Task: estimate the r²SCAN+rVV10 result for the barium vanadium fluoride BaV$_2$F$_{12}$ (space group C2, monoclinic).
Answer: specific heat capacity at constant volume c$_V$ (T = 298 K) 0.640 J g⁻¹ K⁻¹

Task: estimate the r²SCAN+rVV10 result for the magnesium mercury selenide MgHgSe$_2$ (space group P3m1, trigonal).
Answer: specific heat capacity at constant volume c$_V$ (T = 298 K) 0.247 J g⁻¹ K⁻¹

Task: estimate the r²SCAN result for the gadolinium titanium oxide Gd$_2$Ti$_4$O$_{11}$ (space group C2/c, monoclinic).
Answer: specific heat capacity at constant volume c$_V$ (T = 298 K) 0.466 J g⁻¹ K⁻¹

Task: estimate the r²SCAN result for the samarium vanadium oxide SmVO$_4$ (space group I4$_1$/amd, tetragonal).
Answer: specific heat capacity at constant volume c$_V$ (T = 298 K) 0.420 J g⁻¹ K⁻¹